Simulation summary

r2SCAN with HSE06 band edges predicts that H_{i} in orthorhombic Cu3NbSe2S2 (space group Cmm2, No. 35) has a number of unpaired electrons (q = +1) of 0.00, a number of unpaired electrons (q = 0) of 1 and a number of unpaired electrons (q = -1) of 0.00. r2SCAN with HSE06 band edges predicts that F vacancy in Ba3NF3 (space group P21/m) (site 2e at 0.65 0.25 0.61, in equilibrium with the phases into which the crystal would decompose) (remark: further charges may be stable) has a formation energy with the Fermi level at midgap of 0.24 eV. r2SCAN+rVV10 gives the (001) facet of monoclinic BaYAgSe3 (space group P2_1/m, No. 11) (Se-terminated, with YSe beneath, from the bulk band edges) a valence band maximum below the vacuum level of 5.19 eV. r2SCAN+rVV10 gives SrRe2O8 (space group P-3m1) a volume per atom of 16.4 Å3/atom. DFT-HSE06 gives the N_{O}-Y_{Zr} associate in zircon (ZrSiO4) a (1-/0) defect level above the top of the valence band of 1.98 eV, a (1-/0) defect level below the bottom of the conduction band of 4.47 eV, a (2-/1-) defect level above the top of the valence band of 2.96 eV and a (2-/1-) defect level below the bottom of the conduction band of 3.49 eV. DFT-HSE06 predicts that Se_{P} in hexagonal CaP (calcium monophosphide) (space group P-62m, No. 189) (4h (1/3, 2/3, z) site with z = 0.2) (remark: further charges may be stable) has a (1-/0) defect level above the top of the valence band of 0.22 eV and a (1-/0) defect level below the bottom of the conduction band of 0.79 eV. DFT-HSE06 gives the C_{O}-Zr_{Si} associate in alpha-quartz silica (remark: C_O–Zr_Si(+4) has rearranged away from the named sites; C_O–Zr_Si(+4) may not be converged; the host may rearrange around C_O–Zr_Si(+4); a lower state of C_O–Zr_Si(+4) may be missing) a total magnetisation (charge state +4) of 0 Bohr magnetons. r2SCAN+rVV10 with HSE06 band edges predicts that Co_{Mg} in rhombohedral MgCdSe2 (space group R3m, No. 160) (in the growth limit that most favours this defect) has a formation energy with the Fermi level at midgap of 0.26 eV.